DFT results

## tetragonal WGeSi(110) surface in I4mm, 9.2 Å slab
DFT-PBE results
density of states within about 0.2 eV of the Fermi energy: 0.618 states/eV per atom

## In5GaAs6 in Cm, (010) surface, 19.4 Å film
PET-OMat-S+D3(BJ) (machine-learned potential) results
γ_surf: 0.7 J/m2

## WSe2, vanadium at the W position in a sheet, 1 in every 12 substituted
DFT-PBEsol results
length of lattice vector a: 3.268 Å
vertical distance between the top and bottom atoms: 3.358 Å
average nearest-neighbor distance at the 6-coordinate dopant site: 2.473 Å
areal strain based on area per atom: -0.117 %

## rhombohedral MgSnCS(11-20) surface in R3m, 3.8 Å slab
DFT-PBEsol results
γ_surf: 0.6 J/m2

## tetragonal SrCu2As2 in I4/mmm
DFT-PBEsol results
density of states within about 0.4 eV of the Fermi energy: 0.364 states/eV per atom

## Ga2NP in P3m1, (11-20) surface, 3.5 Å film
DFT-r2SCAN results
computed band-gap energy: 2.6 eV

## monoclinic ordered RbCd4As1.5P1.5 in P2/m
DFT-PBE results
As–neighbour distance averaged over the 4 closest atoms: 2.743 Å
P–neighbour distance averaged over the 4 closest atoms: 2.670 Å

## monoclinic ordered In0.5Ga0.5Se in Pm
PET-OMat-S+D3(BJ) (machine-learned potential) results
lowest zone-center optical phonon frequency (negative if imaginary): 17.54 cm⁻¹